According to DFT (r2SCAN), orthorhombic Co2Cu7Pt3 (space group Cmmm) has a net moment of 0.40 μB per atom.
At the r²SCAN+D3(BJ) level, Y3Sc2InN6 (space group C2/m) shows an energy of formation of -1.72 eV per atom.
According to hybrid DFT (HSE06), half-Heusler AsIrTi has a mean electron mass of 0.28 electron masses.
At the vdW-DF-cx level, Sn substituting for Pb in monoclinic AgBr4ClPb2 (space group C2/m) (1 in 6) (remark: doubtful: it includes the strain energy of another functional's geometry) shows a substitution energy of 0.46 eV.
According to SCAN, the (110) surface of monoclinic As2Cs2In2O (space group C2/m) (12.1 Å film) has an ionization potential of 3.40 eV.
At the DFT (r2SCAN) level, the (100) surface of tetragonal SnZr2 (space group P4/nmm) (4.1 Å film) shows a density of states within about 0.2 eV of the Fermi level of 1.175 states/eV per atom.
At the optPBE-vdW level, the (110) surface of tetragonal PdTiZr (space group I4mm) (11.2 Å film) (remark: doubtful: it includes the strain energy of another functional's geometry) shows a surface energy of 1.86 J/m².
At the hybrid DFT (HSE06) level, orthorhombic CdPbSnTe3 (space group Imm2) shows a density of states within about 0.2 eV of the Fermi level of 0.057 states/eV per atom.
According to SG4, the (001) surface of monoclinic Mo3Nb2W2 (space group C2/m) (7.0 Å film) (remark: doubtful: it includes the strain energy of another functional's geometry) has a surface energy of 3.75 J/m².
At the hybrid DFT (HSE06) level, tetragonal CrRu5Si4 (space group P4/mmm) (remark: not the ground state) shows a net moment of 0.26 μB per atom.
According to hybrid DFT (HSE06), Hf substituting for Nb in tetragonal AlCoNb (space group I4mm) (1 in 9) (remark: doubtful) has a substitution energy of -0.06 eV.
According to DFT (r2SCAN), Hf substituting for Zr in cubic InMn4Zr (space group F-43m) (1 in 4) has a density of states within about 0.4 eV of the Fermi level of 0.580 states/eV per atom, a spin polarisation near the Fermi level of -2.48 %, a net spin moment of the cell of 52.49 μB and a largest spin moment on one atom of 3.701 μB.
According to DFT (r2SCAN), rhombohedral AgAu2Ca4Pd (space group R-3m) has a volume of 23.3 Å³ per atom.
At the TM level, rhombohedral ordered OsSi0.75Ge0.25 (space group R3) shows an onset of strong absorption (10 per μm) of 0.950 eV, a reflectance at 589 nm of 47.09 %, a refractive index at 589 nm of 4.620, an extinction coefficient at 589 nm of 1.828, a refractive index at 193 nm of 3.372 and an extinction coefficient at 193 nm of 2.564.
According to DFT (PBEsol), trigonal Co2NiRh (space group P3m1) has an energy of formation of 0.06 eV per atom.
According to PET-OMat-S (machine-learned potential), tetragonal Ce6MgSn (space group P4/mmm) has a volume of 27.8 Å³ per atom.